Computed values

orthorhombic AgCuB<sub>2</sub>Se<sub>4</sub> [P222<sub>1</sub>, #17], temperature: 900, bands: hse06, carriers: electrons, doping: 19; perturbation theory (r2SCAN); electronic contribution to the dielectric constant as entered in AMSET: 8.5